Formula & Space group & Theory & Result \\
\hline
NaPdF$_3$ & P2$_1$/m, no. 11 & HSE06 & computed band gap 2.83 eV \\
PbYCuTe3 & Cmcm & HSE06 & computed band gap 1.10 eV \\
Rb$_2$PuO$_2$F$_4$ & C2/m, no. 12 & r2SCAN & convex hull distance ΔE$_{hull}$ 0.0 meV atom⁻¹; crystal binding energy relative to isolated atoms 4.64 eV atom⁻¹; ρ 5.42 g/cm^3; heat of formation with spin-orbit effects included -3.128 eV atom⁻¹ \\
Co$_2$Te$_5$ & C2/c, no. 15 & HSE06 & highest Co on-site moment magnitude within atom-centered spheres 1.17 μ_B; highest Te on-site moment magnitude within atom-centered spheres 0.16 μ_B \\
La2Pd6Ga & R-3m & r2SCAN & average volume of lanthanum atoms by Bader partitioning 20.3 Å^3; average volume of palladium atoms by Bader partitioning 19.6 Å^3; average volume of gallium atoms by Bader partitioning 13.5 Å^3 \\
Y$_4$Ru$_3$Rh & P4/mmm, no. 123 & r2SCAN & shortest Y–Ru bond length 2.93 angstrom; shortest Y–Rh bond length 2.95 angstrom \\
Ti$_2$Ni$_{21}$B$_6$ & Fm$\bar{3}$m, no. 225 & r2SCAN & magnetisation μ$_{0M}$ 0.027 T; electron spin polarisation at ε$_F$ -8 % \\
ordered K$_{0.375}$Na$_{0.625}$Cl & R$\bar{3}$m, no. 166 & r2SCAN+rVV10 shifted to the HSE06 gap & threshold energy for direct absorption of 1 per micrometer 6.47 eV; computed blueshift of the absorption onset from the bandgap 0.02 eV; threshold energy for direct absorption of 10 per micrometer 7.17 eV; α at 589 nm (direct transitions only) 0.00 per μm; ideal solar cell efficiency η (thickness L = 0.5 μm, direct absorption) 0.0 % \\
Ba$_2$Pt$_4$Ga$_3$Bi & P$\bar{4}$m2, no. 115 & r2SCAN & real part ε$_1$ of the complex permittivity for 633 nm light -12; imaginary part of the dielectric constant at a wavelength of 633 nm 16 \\
PdPtZn & Cm, no. 8 & r2SCAN & optical reflectivity R at 450 nm 56 %; optical reflectivity R at 550 nm 61 %; optical reflectivity R at 633 nm 64 %; optical reflectivity R at 650 nm 65 % \\
C$_{11}$H$_{14}$Ag$_2$I$_3$NS$_2$ & P$\bar{1}$, no. 2 & r2SCAN+rVV10 & EFG tensor eigenvalue V$_{zz}$ for N -6.02 ×10²¹ V/m²; η$_Q$(N) 0.21; N NQCC (absolute value) 2.98 MHz; N NQR frequency ν$_{NQR}$ (highest line) 2.39 MHz \\
Zr2Nb4Al3C3 & C2/c & r2SCAN & K$_0$ 166 GPa \\